- diamond-cubic Ge (No. 227), P–Sb defect pair (P(Ge)–Sb(Ge)), lowest-energy configuration for each charge state: HSE06 hybrid DFT (remark: the pair may not be bound) isotropic elastic dipole in charge state +2 with the Fermi level at the VBM (positive for lattice expansion) 4.7 eV
- zinc blende GaSb (No. 216), S at the Sb position, lowest-energy configuration for each charge state: r2SCAN meta-GGA (remark: not checked against measurements) isotropic elastic dipole in charge state +1 with the Fermi level at the VBM (positive for lattice expansion) -3.9 eV
- ZnTe (F-43m), Sn on Zn's site, in its lowest form at each charge: DD-r2SCAN (remark: not checked against measurements) isotropic elastic dipole in charge state +2 with the Fermi level at the VBM (positive for lattice expansion) 8.1 eV
- B1 TaC, Zn at the Ta position: r2SCAN meta-GGA (remark: not checked against measurements) elastic dipole P, with Pij = P δij (positive for expansion of the host) -0.7 eV